First-principles data

According to DFT-PBEsol, the (101) facet of MgHg2 [I4/mmm, tetragonal] (thickness t = 10.5 Å) has a surface energy σ of 0.7 J m⁻².
At the PET-OMAD-S (machine-learned potential) level, the (100) facet of alpha-diplatinum silicide (thickness t = 4.0 Å) (remark: doubtful) shows a surface energy σ of 1.7 J m⁻².